According to r2SCAN+rVV10, Cl substituting for F (site 1 of 3) in BaBOF3 (P21/c) (1 in 24) (remark: doubtful: the cell isn't fully relaxed) has a substitution energy of 3.08 eV.

At the rVV10 level, a sheet of InGa3Se4 (P2/m) (2 layers) shows an ionization potential of 5.60 eV.